First-principles data

PtNO2F6 (space group Cmmm) (at 6 gigapascals) was studied in r2SCAN+D3(BJ), where its lowest optical phonon at the zone centre (negative if imaginary) equals -54.76 cm⁻¹.
AlIn3ScN5 (space group R3m) (+3% uniaxial deformation along [1-100], cell otherwise fixed) was studied in r2SCAN, where its lowest optical phonon at the zone centre (negative if imaginary) equals 57.38 cm⁻¹.
Co4NiCu (space group F-43m) (lattice fixed to that of TiNiCo4) was studied in r2SCAN, where its lowest optical phonon at the zone centre (negative if imaginary) equals 38.91 cm⁻¹.
Si3Ni2 (space group I4/mmm) was studied in r2SCAN, where its lowest optical phonon at the zone centre (negative if imaginary) equals 144.4 cm⁻¹.